DFT results

Within PBEsol ΔSCF on r2SCAN geometries, interstitial Pt in α-Al2O3 in R-3c (charge 0, atom: Al with 3 O at 1.73 to 1.83 Å and 1 Pt at 2.20 Å, 2.2 Å from the defect) (remark: such values missed their lab check, which had only other elements) is found to have an Al 2p BE shift vs. pristine crystal of -0.52 eV.